Calculated properties

| Crystal | Symmetry | Case | Method | Remark | Result |
|---|---|---|---|---|---|
| gas-phase dissociation Si2F6⁺ → SiF3⁺ + SiF3 | - | parent molecule: hexafluorodisilane | ωB97M-V//ωB97X-D3(BJ) | not checked against measurements | dissociation energy at 0 K 1.17 eV |
| 4H-SiC | P6$_3$mc, #186 | substitutional W impurity at the Si site (W$_{Si}$), lowest-energy configuration for each charge state | HSE06 | not checked against measurements | relaxation volume (charge +1, Fermi level at the valence band top) 6.4 Å³; relaxation volume (charge +1, Fermi level at the conduction band bottom) 6.7 Å³; slope of the formation energy with tensile biaxial strain in the (001) plane (charge +1, Fermi level at the valence band top) -242 meV/%; slope of the formation energy with tensile strain under uniaxial stress along [100] (charge +1, Fermi level at the valence band top, minimum over orientations) -104 meV/%; slope of the formation energy with tensile strain under uniaxial stress along [100] (charge +1, Fermi level at the valence band top, maximum over orientations) -78 meV/% |